1. lead zirconium hafnium oxide (Pb$_{2}$ZrHfO$_{6}$) (No. 8): DFT-r2SCAN (remark: doubtful: it includes the strain energy of another functional's geometry) formation energy from the elements -2.81 eV per atom
2. cesium lithium oxide (CsLiO) (No. 63): MACE-MPA-0 (machine-learned potential) (remark: doubtful: it relaxed to a cell whose proportions differ from the given one's by over 8%) formation energy from the elements -1.39 eV per atom